Computed values

[PBEsol] single Sn adatom on 4H-SiC(0001), with one H on each top Si atom, unreacted on the surface (remark: the same calculation in r2SCAN+rVV10 missed its lab check; the program warned about an electronic state): binding energy relative to the free atom (positive = bound) = 0.50 eV